First-principles data

formula; space group; system; method; result
Hf3ZrS7Te; P3m1; Ta substituting for Zr, 1 in 4; r2SCAN+D3(BJ); density of states within about 0.4 eV of the Fermi energy 0.214 states/eV per atom
Zr2Ni2Si3; P2_1/m, monoclinic; Hf at the Zr position (9-fold site), on 1 of 8 sublattice sites; LDA; density of states within about 0.4 eV of the Fermi energy 0.465 states/eV per atom
L12 VCo3; -; Cr at the vanadium position, on 1 of 8 sublattice sites; r2SCAN+rVV10; density of states within about 0.4 eV of the Fermi energy 0.810 states/eV per atom
ZrNbTe4; C2/m, monoclinic; -; HSE03; density of states within about 0.4 eV of the Fermi energy 0.476 states/eV per atom
Hf5ZrO6; P-6, hexagonal; -; r2SCAN; "density of states within about 0.4 eV of the Fermi energy 0.042 states/eV per atom; enthalpy of mixing ΔH_mix from the P-62m end members ZrO and HfO -3.761 meV atom⁻¹"
In3GaS4Te2; Cm; -; HISS; density of states within about 0.4 eV of the Fermi energy 0.012 states/eV per atom
In2Te3; P-3m1, trigonal; -; rev-vdW-DF2; density of states within about 0.4 eV of the Fermi energy 0.495 states/eV per atom
La8P3NS3; R-3m, rhombohedral; Te at the P position, on 1 of 6 sublattice sites; r2SCAN+SOC; density of states within about 0.4 eV of the Fermi energy 0.608 states/eV per atom